elementary step CH2CH(CH2)O* + * → CH2CHCH2* + O* on Mo(110) by RPBE//rev-vdW-DF2 (remark: not checked against measurements) => reaction energy with each species adsorbed separately -1.95 eV
the reaction Ru(tmm)(CO)2* → Ru(tmm)(CO)* + CO* on Ru(10-15), tmm: trimethylenemethane by r²SCAN+rVV10//rev-vdW-DF2 (remark: this method puts whole depositions too far uphill) => reaction energy with each species adsorbed separately -0.38 eV
amorphous SiO2 with 4.1 OH per nm², reaction O-[C6H15Si]* + HfCp(NMe2)3 → O-Hf(C5H5)(NMe2)2* + [C6H15Si]NMe2 (HfCp(NMe2)3 = (cyclopentadienyl)tris(dimethylamido)hafnium) at a full inhibitor layer of butyl(dimethylamino)dimethylsilane (bound by SiMe2(nBu)(NMe2) + H* → SiC6H15* + C2H7N; 2.1 per nm²), less one molecule per cell,, 1.45 nm² cell by rev-vdW-DF2//r²SCAN+rVV10 (remark: not checked against measurements; one patch of a glass that a learned potential made; the slab has a lower form) => energy change of reaction from isolated reactants to adsorbed products 0.08 eV
reaction Rh(cod)(Cp)* + H* → Rh(cod)* + CpH* on Rh(211), cod: 1,5-cyclooctadiene by RPBE//rev-vdW-DF2 (remark: this method puts whole depositions too far uphill) => reaction energy with each species adsorbed separately -2.21 eV
Si(100)-(2×1), with one H on each dimer atom, reaction Si-H* + Ge2H6 → Si-GeH3* + GeH4, 1.18 nm² cell by ωB97M-V//r²SCAN+rVV10 (remark: not checked against measurements) => reaction energy (from the separated reactants to the separated products, with the product in its lowest form found) -0.16 eV